First-principles data

Compound & Case & Method & Remark & Greatest depth of the Ne (below the host's highest atom, negative above it) [Å] & Closest approach of the projectile to any W atom [Å] & Greatest recoil energy of any of the slab's W atoms [eV] \\
\hline
clean W(110) surface & one impact of a neutral 25 eV Ne atom, normal incidence, impact parameter 0.87 Å to a topmost W and 0.84 Å to a second W 2.1 Å below the top, T = 0 K & r²SCAN molecular dynamics & one trajectory, not a mean & -0.91 & 1.41 & 4.53 \\